DFT results

Crystal; System; Method; Remark; Enthalpy at 298 K relative to the separated reactants [kJ/mol]
precursor complex for gas-phase protolysis, WO₂Cl₂ + (CH₃)₃CNH₂ → WO₂((CH₃)₃CNH)Cl + HCl; singlet spin state; PBE0-D3(BJ)//ωB97X-D3(BJ); not checked against measurements; -97.1
the reactant complex of the gas-phase protolysis Zn(C2H5)(OH) + H2O → Zn(OH)2 + C2H6; singlet; PBE0-D3(BJ)//ωB97X-D3(BJ); not checked against measurements; -42.3
reactant complex of the gas-phase protolysis Nb((CH3)3CN)(N(CH3)2)3 + (CH3)3CNH2 → Nb((CH3)3CNH)((CH3)3CN)(N(CH3)2)2 + HN(CH3)2; singlet spin state; PW6B95-D3(BJ)//ωB97X-D3(BJ); not checked against measurements; -33.6
reactant adduct of the vapor-phase abstraction step ScBr₃ + GeH₃ → ScBr₂ + GeH₃Br; spin doublet; PBE0-D3(BJ)//ωB97X-D3(BJ); not checked against measurements; -57.5
pre-reactive complex in the gas-phase reaction of HfCl₄ with HN(CH₃)₂ forming Hf(N(CH₃)₂)Cl₃ and HCl; singlet spin state; ωB97M-V//ωB97X-D3(BJ); not checked against measurements; -112.5
reactant complex of the gas-phase protolysis Nb((CH3)3CN)(N(CH3)2)3 + (CH3)2NNH2 → Nb(CH3N(CH3)NH)((CH3)3CN)(N(CH3)2)2 + HN(CH3)2; singlet spin state; ωB97M-V//ωB97X-D3(BJ); not checked against measurements; -41.5
pre-reactive complex in the gas-phase reaction of ReF₆ with HN(CH₃)₂ forming Re(N(CH₃)₂)F₅ and HF; spin doublet; r2SCAN-D4//ωB97X-D3(BJ); "not checked against measurements; strong spin-orbit coupling is left out"; -82.9
prereactive complex in the gas-phase abstraction reaction of Cl atoms with RhH(PF₃)₄ forming Rh(PF₃)₄ and HCl; spin doublet; PBE0-D3(BJ)//ωB97X-D3(BJ); not checked against measurements; -122.0
the reactant complex of the gas-phase ligand exchange Ni(CH3)Cl + Al(CH3)3 → Ni(CH3)2 + Al(CH3)2Cl; triplet; PBE0-D3(BJ)//ωB97X-D3(BJ); not checked against measurements; -124.5
ligand-exchange intermediate for VOCl₃(g) + AlI₃(g) → VOCl₂I(g) + AlClI₂(g); S = 0, new bonds formed and old bonds not yet broken; ωB97M-V//ωB97X-D3(BJ); not checked against measurements; -40.5
the product complex of the gas-phase ligand exchange VCl4 + Al(C2H5)3 → V(C2H5)Cl3 + Al(C2H5)2Cl; doublet; PW6B95-D3(BJ)//ωB97X-D3(BJ); not checked against measurements; -163.7
reactant adduct of the vapor-phase abstraction step AlCl₃ + GeH₃ → AlCl₂ + GeH₃Cl; spin doublet; r2SCAN-D4//ωB97X-D3(BJ); not checked against measurements; -47.5
the reactant complex of the gas-phase ligand exchange Al(C2H5)3 + SiCl(CH3)3 → Al(C2H5)2Cl + Si(CH2CH3)(CH3)3; singlet; PBE0-D3(BJ)//ωB97X-D3(BJ); not checked against measurements; -41.1
the reactant complex of the gas-phase protolysis W(CH3)6 + HCOOH → W(HCOO)(CH3)5 + CH4; singlet; PW6B95-D3(BJ)//ωB97X-D3(BJ); not checked against measurements; -16.2
product complex of the gas-phase protolysis Ir(Me-amd)(CO)2 + CH3OH → Ir(CH3O)(CO)2 + HMe-amd; "singlet; HMe-amd: N,N'-dimethylacetamidine, Me-amd: N,N'-dimethylacetamidinate"; PBE0-D3(BJ)//ωB97X-D3(BJ); not checked against measurements; -47.1
reactant complex of the gas-phase oxidative addition Ir(hfac)(CO) + CH3CH2I → Ir(C2H5)(hfac)I(CO); "singlet; hfac: hexafluoroacetylacetonate"; PW6B95-D3(BJ)//ωB97X-D3(BJ); not checked against measurements; -165.8
the reactant complex of the gas-phase protolysis Ru(OH)2Cl2 + H2O → Ru(OH)3Cl + HCl; singlet; ωB97M-V//ωB97X-D3(BJ); not checked against measurements; -95.5
reactant complex of the gas-phase oxidative addition Ru(cod)(CO)2 + HCl → RuH(cod)Cl(CO)2; "singlet; cod: 1,5-cyclooctadiene"; ωB97M-V//ωB97X-D3(BJ); not checked against measurements; -31.3
the reactant complex of the gas-phase ligand exchange Pt(acac)2 + AlI3 → Pt(acac)I + Al(acac)I2; "singlet; acac: acetylacetonate"; PBE0-D3(BJ)//ωB97X-D3(BJ); not checked against measurements; -108.8
the product complex of the gas-phase ligand exchange MoH(O)2I + SiH4 → MoH2(O)2 + SiH3I; singlet; r2SCAN-D4//ωB97X-D3(BJ); not checked against measurements; 33.4
reactant adduct in the vapor-phase protolysis step ZrCl₃F + HF → ZrCl₂F₂ + HCl; singlet spin state; PW6B95-D3(BJ)//ωB97X-D3(BJ); not checked against measurements; -27.8
the reactant complex of the gas-phase insertion Ta(CH3)3Cl2 + SiF2 → Ta(SiF2CH3)(CH3)2Cl2; singlet; PBE0-D3(BJ)//ωB97X-D3(BJ); not checked against measurements; -17.7
reactant complex of the gas-phase oxidative addition WCp2 + N2H4 → W(NH2)2Cp2; triplet spin state; r2SCAN-D4//ωB97X-D3(BJ); "not checked against measurements; strong spin-orbit coupling is left out"; -16.1
reactant complex (RC) for the insertion reaction TaCl₅ + GeH₂ → Ta(GeH₂Cl)Cl₄ in the gas phase; singlet spin state; ωB97M-V//ωB97X-D3(BJ); not checked against measurements; -103.6
MoOF₄·(CH₃)₂NNH₂ reactant complex preceding gas-phase protolysis to MoO(CH₃N(CH₃)NH)F₃ + HF; singlet spin state; PW6B95-D3(BJ)//ωB97X-D3(BJ); not checked against measurements; -92.9
reactant complex of the gas-phase protolysis Cu(hfac)(vtms) + H2O2 → Cu(vtms)(OOH) + Hhfac; "singlet; Hhfac: hexafluoroacetylacetone (enol), hfac: hexafluoroacetylacetonate, vtms: vinyltrimethylsilane, SiC5H12"; PBE0-D3(BJ)//ωB97X-D3(BJ); not checked against measurements; -31.5
reactant adduct in the vapor-phase protolysis step W(CH₃O)Br₄ + CH₃OH → W(CH₃O)₂Br₃ + HBr; spin doublet; PW6B95-D3(BJ)//ωB97X-D3(BJ); "not checked against measurements; strong spin-orbit coupling is left out"; -86.2
prereactive complex in the gas-phase abstraction reaction of Br atoms with Ta(CH₃)₃Cl₂ forming Ta(CH₂)(CH₃)₂Cl₂ and HBr; spin doublet; PW6B95-D3(BJ)//ωB97X-D3(BJ); not checked against measurements; -11.7
reactant-side complex of the gas-phase abstraction Sc(N(CH₃)₂)3 + NH₂ = Sc(CH₃NCH₂)(N(CH₃)₂)2 + NH₃; spin doublet; PBE0-D3(BJ)//ωB97X-D3(BJ); not checked against measurements; -192.3
intermediate of the gas-phase ligand exchange Pt(acac)2 + Al(CH3)2Cl → Pt(acac)Cl + Al(acac)(CH3)2; "singlet, with both the old and the new bonds; acac: acetylacetonate"; r2SCAN-D4//ωB97X-D3(BJ); not checked against measurements; -80.5
the reactant complex of the gas-phase ligand exchange AlF3 + SiH(CH3)3 → AlHF2 + SiF(CH3)3; singlet; PBE0-D3(BJ)//ωB97X-D3(BJ); not checked against measurements; -70.2
intermediate of the gas-phase ligand exchange Ir(CH2CHCHCH2)Cp + AlCl3 → Ir(CH2CHCHCH2)Cl + AlCpCl2; S = 0, new bonds formed and old bonds not yet broken; PBE0-D3(BJ)//ωB97X-D3(BJ); not checked against measurements; -6.8